{"compound": "Fe2 O7 P2", "space_group": "No. 12", "system": "(010) surface plane, 4.0 Å thick", "method": "optPBE-vdW", "net magnetic moment [μB per atom]": 0.73}
{"compound": "Ge1 Nb1 Pt1", "space_group": "No. 11", "system": "neutral Pt monovacancy (next to 4 Ge), 36-atom simulation cell", "method": "MS0", "density of states within about 0.4 eV of the Fermi level [states/eV per atom]": 0.538}
{"compound": "In5Al3Sb8", "space_group": "Amm2", "system": "Ge substituting for Sb (site 4 of 6), 1 in 16", "method": "r²SCAN", "substitution energy [eV]": 0.94}
{"compound": "TiAl2", "space_group": "Cmmm", "system": "Ru substituting for Al (site 1 of 3), 4.17% Ru", "method": "HSE06", "density of states within about 0.4 eV of the Fermi level [states/eV per atom]": 0.393}
{"compound": "Al1 As1 In1 Sb1", "space_group": "No. 156", "system": "(11-20) surface plane, 13.0 Å thick", "method": "HISS", "ionization potential [eV]": 5.52}
{"compound": "Bi3 Cs3 S3 Se1 Te2", "space_group": "No. 8", "method": "PBEsol", "remark": "doubtful", "static dielectric constant": 33.2}
{"compound": "As2 Ga3 P1", "space_group": "No. 5", "system": "(100) surface plane, 17.8 Å thick", "method": "r²SCAN", "mean distance to the nearest neighbour [Å]": 2.388, "distance between the film's outermost nuclei [Å]": 16.42, "shortest distance between two atoms [Å]": 2.322}
{"compound": "O4 Si1 Sr2", "space_group": "No. 11", "system": "(010) surface plane, 14.2 Å thick", "method": "r²SCAN", "electron affinity [eV]": 1.49}
{"compound": "CoPdSb2", "space_group": "P-3m1", "method": "HSE06", "density of states within about 0.4 eV of the Fermi level [states/eV per atom]": 0.431}
{"compound": "Ge5Si3C2", "space_group": "Imm2", "method": "LDA", "volume [Å³ per atom]": 16.3}
{"compound": "Ca1 Sc2 Se4 Y1", "space_group": "No. 10", "system": "neutral Se monovacancy (next to 1 Ca, 3 Sc and 2 Y), 32-atom cell, chemical potentials of the pure elements", "method": "LDA", "remark": "doubtful: it includes the strain energy of another functional's geometry", "formation energy [eV]": 4.36}
{"compound": "O4 Ti1 W1", "space_group": "No. 26", "system": "F replacing O (next to 2 W), 1/16 substitution", "method": "PBEsol", "substitution energy [eV]": 1.17}
{"compound": "Si6 Ta1 V2", "space_group": "No. 21", "system": "(001) surface plane, 6.4 Å thick", "method": "r²SCAN", "mean distance to the nearest neighbour [Å]": 2.497, "distance between the film's outermost nuclei [Å]": 4.464, "shortest distance between two atoms [Å]": 2.420}
{"compound": "Al3 Au2 Ba1", "space_group": "No. 12", "system": "(110) surface plane, 4.2 Å thick", "method": "MS0", "work function [eV]": 2.54}
{"compound": "MgSiO3 post-perovskite", "space_group": "Cmcm", "system": "(110) surface, 7.7 Å film", "method": "PBEsol+D3(BJ)", "electron affinity [eV]": 2.95}
{"compound": "NbMoS2Se2", "space_group": "Pm", "method": "GFN1-xTB (tight binding)", "remark": "doubtful: it relaxed to a cell whose proportions differ from the given one's by over 8%", "density of states within about 0.4 eV of the Fermi level [states/eV per atom]": 0.522}